Q: What does r²SCAN+rVV10//rev-vdW-DF2 give for the elementary step N2* → 2N* on Rh(111) with an O precoverage of 9.9 × 10¹⁴ atoms/cm² (periodic surface cell of 1.01 square nanometres) (remark: the same calculation in rev-vdW-DF2 missed its lab check on clean surfaces' barriers; the barrier may be too high, as the path starts above the reactants' lowest state; the layer rearranges into a higher form than its reference, and a lower one may exist; the search may have missed a lower arrangement of the layer; the slab's lower magnetic state isn't used)?
A: The activation barrier from the adsorbed reactant is 3.70 eV and the energy of the transition state relative to the gas-phase reactant is 3.53 eV.

Q: What does ωB97M-V//ωB97X-D3(BJ) give for the gas-phase ligand exchange WCl6 + AlI3 → WCl5I + AlClI2 (remark: not checked against measurements)?
A: The reaction enthalpy at 298 K is 3.7 kJ/mol, the Gibbs energy of reaction at 100 °C and 1 bar is -6.2 kJ/mol, the Gibbs energy of reaction at 200 °C and 1 bar is -8.7 kJ/mol, the Gibbs energy of reaction at 300 °C and 1 bar is -11.3 kJ/mol and the Gibbs energy of reaction at 400 °C and 1 bar is -13.9 kJ/mol.

Q: What does optB88-vdW//rev-vdW-DF2 give for NH2-covered Si-terminated CoSi2(111) (periodic surface cell of 1.12 square nanometres) (remark: not checked against measurements; the surface itself rearranges; may be far too high, as forms that rebuild the surface were set aside)?
A: The mean formation energy per adsorbate (17.0 per nm², against NH3(g) and H2(g)) is 0.02 eV.

Task: estimate the optB88-vdW//rev-vdW-DF2 result for PF3 adsorbed on Si-terminated IrSi(011) (axes b < a < c) (remark: the same calculation in rev-vdW-DF2 missed its lab check).
Answer: adsorption energy (negative if bound) -1.26 eV and formation energy (against HF(g), PH3(g) and H2(g)) -2.80 eV